[r2SCAN+SOC] AgPd6Pt in Fm-3m: average DOS within approximately ±0.2 eV of the Fermi level = 1.353 states/eV per atom
[WC] PdTe4Ti in P-3m1 (remark: doubtful: the average over energy may be far from the value at the Fermi level itself, and can even change the other way): average DOS within approximately ±0.2 eV of the Fermi level = 0.586 states/eV per atom
[TPSS] ZrIn2Si in I4/mmm: average DOS within approximately ±0.2 eV of the Fermi level = 0.526 states/eV per atom, mean Fermi speed = 5.338 10⁵ m/s
[HISS] C4SiTaV2 in P3m1, +1% biaxial strain in the (10-10) plane: average DOS within approximately ±0.2 eV of the Fermi level = 0.383 states/eV per atom, strain energy = 3.064 meV per atom, average in-plane normal stress (+ tensile, − compressive) = 4.178 GPa
[r2SCAN+rVV10] Ir2SSe5Zr in Cm, at 3 GPa: average DOS within approximately ±0.2 eV of the Fermi level = 0.463 states/eV per atom
[DFT-LDA] CuIrNi in I4mm: average DOS within approximately ±0.2 eV of the Fermi level = 1.320 states/eV per atom, mean Fermi speed = 2.601 10⁵ m/s
[DFT (r2SCAN)] CaScGa in P63/mmc: average DOS within approximately ±0.2 eV of the Fermi level = 0.154 states/eV per atom
[HSEsol+SOC] PdAuAgIn in Pmmm: average DOS within approximately ±0.2 eV of the Fermi level = 0.316 states/eV per atom, mean Fermi speed = 9.435 10⁵ m/s